Task: estimate the r²SCAN result for zinc-blende BeSe (space group F-43m, no. 216).
Answer: theoretical band gap 3.12 eV
Experiment gives BeSe (F-43m) a band gap of 4.2 eV.

Q: What does r²SCAN give for Sc3Bi2Se (space group Fddd, no. 70)?
A: The rms electron velocity at the Fermi level is 4.57 10⁵ m/s, the plasma energy along the a direction is 3.09 eV, the plasma frequency along the b axis is 3.18 eV and the plasma frequency ωp along c is 2.87 eV.